rev-vdW-DF2 run on GeBi2Te4 [R3m, #160], ordering with R3m symmetry, 30% of pairs unlike finished: relative energy vs. the R-3m ordering with 40% heteroatomic pairs = 7.589 meV atom⁻¹